Calculated properties

bronze-phase TiO2 (shear strain of +1.5% between the [001] and [010] directions) was studied in r2SCAN+D3(BJ)-ATM, where its mean electronic relative permittivity equals 5.534 and its long-wavelength refractive index (mean over directions) equals 2.352. In the lab, unstrained TiO2 (anatase, I41/amd) shows a refractive index of 2.5612 (at 589.3 nm). In the lab, unstrained TiO2 (rutile, P42/mnm) shows an electronic permittivity of 7 (single crystal, direction not clearly stated). CaHgCl2 (R-3m) (+2.25% shear strain between [0001] and [11-20]) was studied in HLE16, where its mean electronic relative permittivity equals 2.589 and its long-wavelength refractive index (mean over directions) equals 1.609. HfAl2MgO6 (R3) was studied in AM05, where its mean electronic relative permittivity equals 3.743, its long-wavelength refractive index (mean over directions) equals 1.935 and its birefringence (extraordinary less ordinary index) equals -0.047. Within r2SCAN+D3(BJ)-ATM, Zn2Be2SeS3 (Cm) is found to have a mean electronic relative permittivity of 5.393 and a long-wavelength refractive index (mean over directions) of 2.322. Within DFT-PBEsol, SrNa2Br4 (C2/m) is found to have a mean electronic relative permittivity of 2.905 and a long-wavelength refractive index (mean over directions) of 1.704. Within DFT-r2SCAN, AlGa3S2Te4 (P1) is found to have a mean electronic relative permittivity of 7.224 and a long-wavelength refractive index (mean over directions) of 2.688. AlInO2 (I4mm) was studied in DFT (LDA), where its mean electronic relative permittivity equals 4.840, its long-wavelength refractive index (mean over directions) equals 2.200 and its birefringence (extraordinary less ordinary index) equals 0.183. Within AM05, Al2BeSiAs4 (I-42m) (remark: doubtful) is found to have a mean electronic relative permittivity of 10.15 and a long-wavelength refractive index (mean over directions) of 3.186. perovskite YGaO3 (Pnma) was studied in DFT-PBEsol, where its mean electronic relative permittivity equals 4.597 and its long-wavelength refractive index (mean over directions) equals 2.144. Ag3NaRb2Cs2S4 (Fmm2) (fixed Cs2Rb2K3NaS4 cell) was studied in DFT-PBEsol (remark: doubtful), where its mean electronic relative permittivity equals 5.208 and its long-wavelength refractive index (mean over directions) equals 2.282. Within DFT-PBEsol, CdNaKSe2 (I-4m2) (fixed KNaCdTe2 cell) (remark: doubtful) is found to have a mean electronic relative permittivity of 5.312 and a long-wavelength refractive index (mean over directions) of 2.305. zinc-blende BeS (F-43m) was studied in AM05, where its mean electronic relative permittivity equals 5.348, its long-wavelength refractive index (mean over directions) equals 2.313 and its birefringence (extraordinary less ordinary index) equals 0.000. Pb4MgS5 (R3m) was studied in DFT-PBEsol (remark: doubtful), where its mean electronic relative permittivity equals 7.273 and its long-wavelength refractive index (mean over directions) equals 2.697. ordered Zn0.4Cd0.6Te (I-4m2) was studied in DFT-r2SCAN (remark: doubtful: two programs disagree under PBEsol), where its mean electronic relative permittivity equals 7.703 and its long-wavelength refractive index (mean over directions) equals 2.775. Bi3ScAs4O16 (P2) was studied in DFT-PBEsol, where its mean electronic relative permittivity equals 5.205 and its long-wavelength refractive index (mean over directions) equals 2.281. Within DFT-PBEsol, RhNaS2 (P-3m1) (uniaxial ε_[11-20] = +2%, ε⊥ = 0) (remark: doubtful) is found to have a mean electronic relative permittivity of 11.55 and a long-wavelength refractive index (mean over directions) of 3.398.